According to PET-OMat-S (machine-learned potential), HfTiLiCuSn4 [Pmm2, #25] has a volume of 20 Å³ per atom.
According to PBEsol, Rb2CdGeSe4 [I-4, #82] has a hole mass (harmonic mean over directions) of 0.646 m_e.
According to PBEsol+SOC, TiFe3Al2 [P4/mmm] has a net magnetic moment of 0.2 μB per atom.
At the PBEsol level, Cs2BiSbO4 [C2] shows a static dielectric constant of 11.
At the TPSS level, ordered Sn0.5Ge0.5O2 [Cmmm, #65] ((100) in-plane biaxial strain of +2.4%) shows a mean electron effective mass of 0.15 electron masses.
At the PET-MAD-S 1.6 (machine-learned potential) level, Ta4AuC2As [P-6m2, #187] ((0001) in-plane biaxial strain of +0.8%) shows a volume of 15 Å³ per atom.
At the r2SCAN+D3(BJ) level, germanium(IV) fluoride (GeF4) [C2/c, #15] shows a formation energy of -2.5 eV per atom.
At the DD-r2SCANH level, C2H8FN4O4P [Cc, #9] (-2.4% strain along the [001] axis, no transverse cell relaxation) shows a calculated smallest direct gap of 9.277 eV.
At the LDA level, NpOs2Si2 [I4/mmm, #139] shows a net magnetic moment of 0.6 μB per atom.
According to rev-vdW-DF2, NiN4H6O4 [C2/m, #12] (pressurized to 6 GPa) has a mean electron effective mass of 1.40 electron masses.
At the HSE06+BSE level, NaLiSnTeO6 [R3, #146] shows a binding energy of the lowest direct exciton of 0.950 eV, an energy of the lowest bright exciton of 3.835 eV, a reflectance at 589 nm of 9.808 % and a refractive index at 589 nm of 1.912.
At the HSE06 level, Sc5GaTe4 [I4/m, #87] shows a density of states within about 0.2 eV of the Fermi level of 0.359 states/eV per atom.
At the HSE06 level, PtAg3 [Pm-3m, #221] shows a volume of 17 Å³ per atom.
At the r2SCAN level, Mn5Co6Ga [Cmmm, #65] shows a net magnetic moment of 1.7 μB per atom.
According to PBEsol, Nb5C4N [R-3m, #166] (pressurized to 2.5 GPa) has a volume of 11 Å³ per atom.
According to MS-PBEl, SrMg2Hg2 [I4/mmm] has a volume of 27 Å³ per atom.